DFT results

r2SCAN+rVV10 run on parallel bilayer of GaS with its upper layer shifted 1/6 of the cell's long diagonal from AbbA AbbA stacking, at +4% biaxial strain, sites lettered from the bottom, anions in capitals, AbbA BccB is at 1/3 (remark: not checked against measurements) finished: energy referenced to the AbbA BccB configuration = 48.87 meV per unit cell, vdW gap d_vdW (atomic plane to atomic plane) = 3.535 Å, dipole potential step (upper vacuum relative to lower vacuum) = 1.0 mV